Computed values

Task: estimate the r2SCAN+rVV10 result for tetrakis(dimethylamido)hafnium adsorbed on a full inhibitor layer of bis(dimethylamino)dimethylsilane (bound by SiMe2(NMe2)2 + H* → SiC4H12N* + C2H7N; 2.1 per nm²), less one molecule per cell, on amorphous SiO2 with 4.1 OH per nm² (1.45 nm² cell) (remark: not checked against measurements; one patch of a glass that a learned potential made; the reference layer relaxed to a lower form; the slab has a lower form).
Answer: molecular adsorption energy (negative if bound) -0.76 eV